We ran r2SCAN meta-GGA on Ti5Pt4Zn in P4/mmm, tetragonal and found that its volume is 15 Å³/atom.
We ran r2SCAN meta-GGA on NbNi5Pt2 in Pbam and found that its site moments (Nb) is -0.09 μB and its site moments (Pt) is 0.11 μB.
When KNbO2F2 in P21/m, monoclinic is calculated with r2SCAN with spin–orbit coupling, the valence spin splitting is 0.00 meV, the valence spin splitting coefficient α is 0.00 eV Å, the conduction spin splitting is 0.00 meV and the conduction spin splitting coefficient α is 0.00 eV Å.
We ran r2SCAN meta-GGA on Mn13Fe2 in P-1, triclinic and found that its energy of formation is 0.0 eV/atom.